First-principles data

According to PET-OMAD-S (machine-learned potential), Hg8SSe7 (P3m1) has a mean atomic volume of 28.4 A^3/atom.
According to optB86b-vdW, MoRh2Zn (Pmmm) has a mean atomic volume of 14.1 A^3/atom.
According to PET-MAD-S 1.6 (machine-learned potential), VTaP2 (Imm2) has a formation enthalpy of -0.94 eV/atom.
At the DFT (PBEsol) level, RbAgSb2S4 (C2) shows a formation enthalpy of -0.41 eV/atom.